DFT results

Calculations on the gas-phase abstraction Cu(P(CH3)3)Cp + H → Cu(P(CH2)(CH3)2)Cp + H2 with ωB97X-D3(BJ) yield a Hirshfeld charge q(Cu) in the first product of 0.28 e, a length of the new H-H bond in the second product of 0.76 Å and a MBO(H–H) for the new bond in product 2 of 1.00.